Calculated properties

We ran ωB97X-D3(BJ) on the gas-phase abstraction NbF5 + GeH3 → NbF4 + GeH3F and found that its d(Nb-F) for the reacting bond of reactant 1 is 1.87 angstrom, its Nb-F Mayer BO (reacting bond, reactant 1) is 0.93 and its q(Nb) (Hirshfeld, reactant 1) is 1.16 e.
We ran ωB97X-D3(BJ) on the reaction of NbCl$_2$F$_3$ with HCl to form NbCl$_3$F$_2$ and HF in the gas phase and found that its d(Nb-F) for the reacting bond of reactant 1 is 1.86 angstrom, its Nb-F Mayer BO (reacting bond, reactant 1) is 0.96, its q(Nb) (Hirshfeld, reactant 1) is 0.96 e, its length of the hydrogen–chlorine bond that reacts in the second reactant is 1.28 angstrom and its Mayer bond order (MBO) of the reactive H–Cl bond in the second reactant is 0.99.
When the gas-phase formation of Nb(CH$_3$)F$_4$ and In(CH$_3$)$_2$F from NbF$_5$ and In(CH$_3$)$_3$ via ligand exchange is calculated with ωB97X-D3(BJ), the d(Nb-F) for the reacting bond of reactant 1 is 1.87 angstrom, the Nb-F Mayer BO (reacting bond, reactant 1) is 0.93, the q(Nb) (Hirshfeld, reactant 1) is 1.16 e, the length of the indium–carbon bond that reacts in the second reactant is 2.15 angstrom, the Mayer bond order (MBO) of the reactive In–C bond in the second reactant is 1.03 and the q$_{Hirshfeld}$(In) in reactant 2 is 0.60 e.
When the reaction of NbF$_5$ with CH$_3$SH to form Nb(CH$_3$S)F$_4$ and HF in the gas phase is calculated with ωB97X-D3(BJ), the d(Nb-F) for the reacting bond of reactant 1 is 1.87 angstrom, the Nb-F Mayer BO (reacting bond, reactant 1) is 0.93, the q(Nb) (Hirshfeld, reactant 1) is 1.16 e, the length of the hydrogen–sulfur bond that reacts in the second reactant is 1.34 angstrom and the Mayer bond order (MBO) of the reactive H–S bond in the second reactant is 0.98.